Calculated properties

r²SCAN+rVV10 on rev-vdW-DF2 geometries run on clean rutile TiO2 (110) surface, ordered monolayer of the alcohol C10H5F17O (R-OH → RO* + H*, R = 1H,1H,2H,2H-perfluorodecyl, H* on a surface anion), grafting density 3.49 molecules/nm², 2 per simulation cell (remark: not checked against measurements; sensitive to the slab's thickness; protons moved, so the layer isn't quite the equation's product) finished: grafting energy per molecule from the vapour onto the ungrafted surface (favourable when negative) = -2.12 eV
r²SCAN-D4/SMD//B3LYP-D4 with no outer waters run on aqueous-phase ligand substitution step [Fe(C2H3N3)(H2O)5]²⁺ + C2H3N3 ⇄ [Fe(C2H3N3)2(H2O)4]²⁺ + H2O, ligand, in any protonation state: 1,2,4-triazole (remark: the same calculation in ωB97M-V/SMD missed its lab check; the method's mean absolute error on like measurements is 10.1 log units) finished: log10 of the complex formation constant at 25 °C = -2.0
hybrid DFT (HSE06) run on α-NbO2, interstitial Mo (remark: this charge state isn't settled) finished: r_min(Mo–O), charge state q = +4 = 2.09 Å, r_min(Mo–O), charge state q = +2 = 2.08 Å
DFT (PBEsol) run on GaAs(110) fully covered with Ga–OH and As–H groups (one adsorbate per top-layer Ga or As), band of the rock of CH3 bonded to Si (mixed with the antisymmetric Si-C stretch of CH3 bonded to Si; the 2nd highest in wavenumber of 3 such; 2 modes per cell) at the reacting site after the step O-H* + SiMe3(NMe2) → O-SiMe3* + HNMe2, 1.4 nm² surface cell (remark: not checked against measurements; the product may have lower forms; rough, from few k-points) finished: in-plane IR intensity per cell (x + y) = 82 km/mol
DFT (r2SCAN) run on amorphous-phase In2O3, O atom (bonded to 3 In; 2.69 Å from the defect) at interstitial H (charge -1; as a hydroxyl; nearest metals In at 2.6 Å, In at 2.7 Å, In at 2.8 Å, In at 3.5 Å and In at 3.6 Å) (remark: such values missed their lab check; a learned potential made the glass; the structure isn't a minimum in HSE06; it may ionize in a larger cell; metals trap two of the electrons, and in HSE06 such forms are almost never as stable as charge +1; includes a lasting rearrangement of the glass) finished: ¹⁷O quadrupole coupling constant (C_Q) = 5.46 MHz, η (EFG) = 0.39
DFT (r2SCAN) run on a Si vacancy near the interface of nitrided SiO2 on the polar faces of 4H-SiC, 0.6 Å into the 4H-SiC from interface 1, the Si face, (0001), of 4H-SiC against nitrided SiO2, at a site bonded to 3 C + 1 N (remark: one site in one model; shallow levels aren't counted; the defect moves or rebonds away from this site; a broken-symmetry spin state) finished: thermodynamically stable charge state with EF at the 4H-SiC valence band maximum = 2 e, stable charge state at the CBM of 4H-SiC = -2 e
r²SCAN+rVV10 + harmonic transition-state theory on rescaled rev-vdW-DF2 geometries and vibrations run on outward diffusion of F at the Ru/Si-terminated CsCl-type RuSi(110) surface, 1.4 F atoms/nm², from the most stable subsurface site within 2.15 Å of the surface to the most stable surface site (remark: not checked against measurements; the shallow and deep sites lie at nearly one depth; a host atom moved far off its site; metastable, as a structure with a displaced host atom lies lower; rough, as the saddle is mainly a motion of other atoms; the saddle leads to a state with a displaced host atom) finished: log₁₀(k/s⁻¹) at 200 °C = 12.4, log₁₀(k/s⁻¹) at 300 °C = 12.5, log₁₀(k/s⁻¹) at 400 °C = 12.6
ωB97M-V//r²SCAN+rVV10 run on otherwise H-covered Al0.25Ga0.75N(0001), reaction Mg(C5H5)2(g) + NH2* → NH(MgC5H5)* + C5H6(g) (exchange with a surface group; the two bonds swap partners) at a surface Ga atom, H on three top atoms in four, a neighbouring Ga bears H, 1.04 nm² cell (remark: not checked against measurements; a higher saddle may lie on the way; one random arrangement of the alloy; the saddle covers only a later part of the step; the saddle covers only part of the step; the surface rearranged as it relaxed) finished: reverse barrier height with respect to the products in their adsorbed state = 0.75 eV